At the r2SCAN level, cubic BeSe (beryllium selenide) [F-43m] (in tension along [100], other stresses relaxed) (remark: past the first instability in r2SCAN) shows a distance between the Be-Se neighbours that the load stretches most (at 45% tensile strain) of 2.575 Å, a distance between the Be-Se neighbours that the load stretches most (at 47.5% tensile strain) of 2.600 Å, a distance between the Be-Se neighbours that the load stretches most (at 50% tensile strain) of 2.625 Å, a distance between the Be-Se neighbours that the load stretches most (at 52.5% tensile strain) of 2.651 Å, a distance between the Be-Se neighbours that the load stretches most (at 55% tensile strain) of 2.675 Å and a distance between the Be-Se neighbours that the load stretches most (at 57.5% tensile strain) of 2.700 Å.